First-principles data

orthorhombic Ni<sub>3</sub>MnFe<sub>2</sub>O<sub>8</sub> in No. 74 by r2SCAN+U -> ρ 5.45 g cm⁻³, energy relative to the most stable decomposition products 13 meV/atom
orthorhombic YNiSn in No. 62 by r2SCAN -> ρ 7.28 g cm⁻³, energy relative to the most stable decomposition products -40 meV/atom, crystal binding energy relative to isolated atoms 4.72 eV/atom, DOS at the Fermi level 0.52 per eV per atom
FeAl4 in C2/m, no spin by r2SCAN -> ρ 3.69 g cm⁻³, crystal binding energy relative to isolated atoms 3.95 eV/atom, DOS at the Fermi level 0.331 per eV per atom
ThCr2Si2C in P4/mmm by r2SCAN -> ρ 7.70 g cm⁻³, energy relative to the most stable decomposition products 26 meV/atom, crystal binding energy relative to isolated atoms 5.43 eV/atom, DOS at the Fermi level 0.58 per eV per atom
monoclinic Fe<sub>5</sub>CoGeP<sub>2</sub> in No. 6 by r2SCAN -> ρ 7.46 g cm⁻³, energy relative to the most stable decomposition products 58 meV/atom, crystal binding energy relative to isolated atoms 4.52 eV/atom, DOS at the Fermi level 0.66 per eV per atom
triclinic Ge<sub>2</sub>WSe<sub>7</sub> in No. 1 by r2SCAN+rVV10 -> ρ 5.63 g cm⁻³, crystal binding energy relative to isolated atoms 3.89 eV/atom
MnCo2P in Fm-3m by r2SCAN -> ρ 7.78 g cm⁻³, energy relative to the most stable decomposition products 149 meV/atom, crystal binding energy relative to isolated atoms 4.33 eV/atom, DOS at the Fermi level 0.23 per eV per atom
V2AsO6 in Pc by r2SCAN+U -> ρ 5.19 g cm⁻³, energy relative to the most stable decomposition products -10 meV/atom
tetragonal TaV<sub>2</sub>In in No. 123 by r2SCAN -> ρ 9.57 g cm⁻³, energy relative to the most stable decomposition products 82 meV/atom, crystal binding energy relative to isolated atoms 4.96 eV/atom, DOS at the Fermi level 0.72 per eV per atom
tetragonal ordered ZnTe<sub>0.5</sub>Se<sub>0.5</sub> in No. 122 by r2SCAN+rVV10 -> ρ 5.57 g cm⁻³, crystal binding energy relative to isolated atoms 2.81 eV/atom
rhombohedral ZrTaN<sub>3</sub> in No. 161 by r2SCAN -> ρ 8.61 g cm⁻³, energy relative to the most stable decomposition products 62 meV/atom, crystal binding energy relative to isolated atoms 7.08 eV/atom
cubic Ta<sub>2</sub>Os<sub>6</sub>C in No. 225 by r2SCAN -> ρ 20.12 g cm⁻³, crystal binding energy relative to isolated atoms 8.22 eV/atom, DOS at the Fermi level 0.481 per eV per atom
CdSnSb2 in I-42d by r2SCAN+rVV10 -> ρ 5.71 g cm⁻³, energy relative to the most stable decomposition products -6 meV/atom, crystal binding energy relative to isolated atoms 2.63 eV/atom
triclinic MnSi<sub>2</sub>Bi in No. 2 by r2SCAN+rVV10 -> ρ 7.35 g cm⁻³, energy relative to the most stable decomposition products 114 meV/atom, crystal binding energy relative to isolated atoms 4.00 eV/atom, DOS at the Fermi level 0.17 per eV per atom
orthorhombic Cu<sub>2</sub>BeO<sub>4</sub> in No. 62 by r2SCAN -> ρ 5.38 g cm⁻³, energy relative to the most stable decomposition products 60 meV/atom, crystal binding energy relative to isolated atoms 4.52 eV/atom
monoclinic MgV<sub>3</sub>O<sub>8</sub> in No. 14 by r2SCAN+U -> ρ 3.40 g cm⁻³, energy relative to the most stable decomposition products 3 meV/atom [measured: MgV3O8 (orthorhombic): density = 3.39 g/cm³]
hexagonal In<sub>2</sub>Mo<sub>3</sub>N<sub>6</sub> in No. 193, spin-paired calculation by r2SCAN -> ρ 7.98 g cm⁻³, crystal binding energy relative to isolated atoms 4.91 eV/atom, DOS at the Fermi level 0.056 per eV per atom
Hg2GeSe4 in Fd-3m by r2SCAN+rVV10 -> ρ 7.38 g cm⁻³, energy relative to the most stable decomposition products 217 meV/atom, crystal binding energy relative to isolated atoms 2.41 eV/atom, DOS at the Fermi level 0.50 per eV per atom [measured: Hg2GeSe4 (low-temperature tetragonal, I-4): density = 7.241 g/cm³ (150 K, calculated from lattice parameters, X-ray)]
tetragonal V<sub>2</sub>AgAl in No. 139 by r2SCAN -> ρ 6.21 g cm⁻³, crystal binding energy relative to isolated atoms 3.85 eV/atom, DOS at the Fermi level 0.50 per eV per atom
tetragonal Li<sub>2</sub>HgSiTe<sub>4</sub> in No. 121 by r2SCAN+rVV10 -> ρ 5.22 g cm⁻³, energy relative to the most stable decomposition products 12 meV/atom, crystal binding energy relative to isolated atoms 2.87 eV/atom
rhombohedral Nb<sub>4</sub>S<sub>5</sub> in No. 160 by r2SCAN+rVV10 -> ρ 5.84 g cm⁻³, energy relative to the most stable decomposition products 61 meV/atom, crystal binding energy relative to isolated atoms 5.94 eV/atom, DOS at the Fermi level 0.57 per eV per atom
orthorhombic Y<sub>2</sub>Ni<sub>2</sub>S<sub>5</sub> in No. 36 by r2SCAN+rVV10 -> ρ 4.73 g cm⁻³, energy relative to the most stable decomposition products 75 meV/atom, crystal binding energy relative to isolated atoms 5.26 eV/atom
orthorhombic MgSc<sub>2</sub>TaS<sub>6</sub> in No. 74 by r2SCAN+rVV10 -> ρ 3.82 g cm⁻³, energy relative to the most stable decomposition products 41 meV/atom, crystal binding energy relative to isolated atoms 5.48 eV/atom
YNiRuIrPdZn in Pm by r2SCAN -> ρ 10.28 g cm⁻³, energy relative to the most stable decomposition products 209 meV/atom, crystal binding energy relative to isolated atoms 4.96 eV/atom, DOS at the Fermi level 0.71 per eV per atom
rhombohedral Ta<sub>3</sub>C<sub>2</sub>O<sub>2</sub> in No. 166 by r2SCAN+rVV10 -> ρ 12.47 g cm⁻³, crystal binding energy relative to isolated atoms 8.13 eV/atom, DOS at the Fermi level 0.376 per eV per atom
tetragonal Co<sub>9</sub>Si<sub>4</sub>B<sub>2</sub> in No. 121 by r2SCAN -> ρ 7.39 g cm⁻³, energy relative to the most stable decomposition products -4 meV/atom, crystal binding energy relative to isolated atoms 5.25 eV/atom, DOS at the Fermi level 0.28 per eV per atom
monoclinic Si<sub>3</sub>B<sub>4</sub> in No. 10 by r2SCAN -> ρ 2.32 g cm⁻³, energy relative to the most stable decomposition products 95 meV/atom, crystal binding energy relative to isolated atoms 5.48 eV/atom
Ta5SiC4 in P63/mmc by PBEsol -> ρ 13.62 g cm⁻³, energy relative to the most stable decomposition products 43 meV/atom, DOS at the Fermi level 0.36 per eV per atom
MoGe3P5 in P-1 by r2SCAN+rVV10 -> ρ 4.68 g cm⁻³, energy relative to the most stable decomposition products 108 meV/atom, crystal binding energy relative to isolated atoms 4.11 eV/atom, DOS at the Fermi level 0.11 per eV per atom
cubic WSi in No. 221 by r2SCAN -> ρ 12.57 g cm⁻³, crystal binding energy relative to isolated atoms 6.10 eV/atom, DOS at the Fermi level 1.229 per eV per atom
triclinic CuMoTe<sub>2</sub>S<sub>6</sub> in No. 1 by r2SCAN+rVV10 -> ρ 4.13 g cm⁻³, energy relative to the most stable decomposition products 49 meV/atom, crystal binding energy relative to isolated atoms 3.67 eV/atom, DOS at the Fermi level 0.15 per eV per atom
tetragonal Ta<sub>2</sub>ReSi in No. 86, spin-paired calculation by r2SCAN -> ρ 15.06 g cm⁻³, crystal binding energy relative to isolated atoms 7.51 eV/atom, DOS at the Fermi level 0.453 per eV per atom